DFT results

Task: estimate the EAM (force field) result for Al4Ag [R-3m, #166].
Answer: lowest optical phonon at the zone centre (negative if imaginary) 57.25 cm⁻¹

Task: estimate the r2SCAN result for CuBa4NaC2O10 [I-42m, #121] (6 GPa).
Answer: change in volume -6.420 %

Task: estimate the PET-OMat-S (machine-learned potential) result for Cu2PtMg [P4/mmm, #123].
Answer: elastic constant C44 80.50 GPa, Poisson's ratio (Hill average) 0.305, longitudinal speed of sound in a polycrystal 4.494 km/s, transverse speed of sound in a polycrystal 2.379 km/s and elastic Debye temperature 328.9 K

Q: What does HSE06 give for NiPtLaSi [R3m, #160]?
A: The calculated band gap is 0.00 eV.